Compound; Space group; Method; Result
NaGaTe2; Fdd2; r2SCAN+rVV10; "crystallographic density Dx 4.62 g/cm³; E_coh per atom 2.98 eV/atom"
Gd8IrTa7O32; C2; r²SCAN; enthalpy of formation -3.31 eV/atom
Co2Er4INiSi3; No. 187; r²SCAN; enthalpy of formation -0.82 eV/atom
CrMo2Nb2O14; No. 8; HSE; "computed direct band gap 3.09 eV; computed band gap with SOC 2.83 eV"